DFT results

Formula & Case & Functional & Total net spin on niobium atoms [electrons] & Total net spin on oxygen atoms [electrons] & Total net spin on scandium atoms [electrons] & Total net spin on zirconium atoms [electrons] \\
\hline
m-ZrO$_{2}$ & $\mathrm{Nb_{Zr}}$–$\mathrm{Sc_{Zr}}$ pair, charge -1, spin 1/2, about C1 symmetry & PBEsol on HSE06 geometries & 0.65 & 0.22 & 0.01 & 0.12 \\